With PBEsol, we obtain for N substituting for O (site 3 of 6) in Ga3AlO6 (Cm) (8.33% N) a unit-cell parameter a of 12.25 angstrom, a length of lattice vector b of 3.012 angstrom, a c-axis length of 5.786 angstrom, a mean distance between the dopant and its 4 nearest neighbours of 1.999 angstrom and a relative change in volume per atom of 1.042 %.

With r²SCAN, we obtain for Mo_{Bi} in cubic BiK2NbO6 (#225) (1 in 4) a unit-cell parameter a of 8.190 angstrom, a mean distance between the dopant and its 6 nearest neighbours of 1.965 angstrom and a relative change in volume per atom of 1.161 %.